Calculated properties

Task: estimate the HSE result for SnCd2GeP4 (I-4, tetragonal).
Answer: mean electron effective mass 0.10 m_e

Q: What does LAK give for CuRb3I2 (Immm, orthorhombic) (remark: doubtful)?
A: The mean electron effective mass is 0.75 m_e.